Formula; Symmetry; Functional; Result; expt.
BiXeF9; P-1; r2SCAN+rVV10; "hull distance 41 meV/atom; cohesive energy 2.38 eV atom⁻¹; D_calc 5.16 g/cm³; formation energy with SOC -1.388 eV atom⁻¹"; density = 4.69 g/cm³ (single crystal, calculated from X-ray cell, X-ray diffraction)
Sr3ZnIn2; Cmmm; DFT (r2SCAN); bulk modulus B0 29 GPa; -